First-principles data

According to GGA-PBEsol, NiAgTe (P4/nmm) has a volume per atom of 17.9 A^3/atom. At the r2SCAN+D3(BJ) level, C2GaHf4In (P-6m2, no. 187) shows a DOS within ~0.2 eV of EF of 0.254 states/eV per atom.